DFT results

Crystal, Case, Method, Remark, Transition level above valence band of Ge (+2/+1) [eV]
Ge dangling bond (backed by two O and one Ge) with P in place of the Ge near the interface of GeO2 on Ge(001) (model 2), "depth in a-GeO2 = 1.2 Å, relative to interface 1", TASK, one site in one model; a metastable level in HSE06; the defect moves or rebonds away from this site; its depth differs with its charge; the same calculation in HSE06 missed its lab check, 0.17